Simulation summary

PBEsol run on BaAs2P (space group C2/m), (001)-oriented surface, 9.0 Å slab finished: E_vac − E_CBM = 2.26 eV